DFT results

Within DFT-r2SCAN, MgCdGe2P4(105) (space group I-4) (remark: may be polar) is found to have a surface energy of 0.89 J/m².

Zr2Co2Zn (space group P4/mbm) was studied in DFT-r2SCAN, where its largest atomic moment equals 1.19 μB, its magnetisation equals 0.00 T, its size of the spin polarisation at Fermi level equals 0.00 % and its lead of parallel spins over the best other order equals -10 meV per magnetic atom.

PrCuGe2(131) (space group Cmcm) was studied in DFT-r2SCAN, where its work function equals 3.94 eV.

SrAl2Se4 (space group Cccm) was studied in DFT-r2SCAN, where its density equals 4.00 g/cm³, its energy above competing phases equals -80 meV/atom and its cohesive energy equals 4.20 eV/atom.

Within DFT-HSE06, Ca2PN3 (space group Cmce) is found to have a calculated least direct gap of 3.94 eV.

Ta3Ga2 (space group P4/mbm) was studied in DFT-r2SCAN, where its bulk modulus equals 201 GPa.

ScGa(111) (space group Cmcm) was studied in DFT-r2SCAN, where its surface energy equals 1.25 J/m².

Within DFT-r2SCAN, La2OsB10 (space group Pbam) is found to have a magnetic moment of 0.00 μB per atom.